With r2SCAN meta-GGA, we obtain for Co<sub>3</sub>MnV<sub>2</sub>Si<sub>2</sub>(211) surface [Pn-3m, #224] an E<sub>surf</sub> of 2.59 J/m2. Calculations on PbMgNa<sub>2</sub>(100) surface [P4/nmm, #129] with r2SCAN meta-GGA yield an E<sub>surf</sub> of 0.39 J/m2.